Q: What does PBE give for Sr substituting for La in pyrochlore La2Ti2O7 (Fd-3m) (1 in 8)?
A: The ΔE_sub is 3.37 eV.

Task: estimate the TPSS result for the neutral selenium vacancy (V_Se) (next to 3 W) in ordered W0.5Mo0.5Se2 (P-6m2) (relative to the pure elements, supercell of 24 atoms) (remark: doubtful: it includes the strain energy of another functional's geometry).
Answer: E_f 3.11 eV